DFT results

Sn at the coincidence interface of Ru(0001) with bcc Ta(110), areal solute density 1/0.76 nm⁻², commensurate 6:5 surface cells, θ = 19.5°, ε(Ta) = 0.2%, -1.8%
functional: DFT (r2SCAN)
remark: not checked against measurements; an idealized interface, with no sites tried inside the Ta; the conductor would break within itself first
ΔE_seg (free surface) for a solute moving from a bulk Ru substitutional site onto the Ru fracture surface, negative if bound: -2.49 eV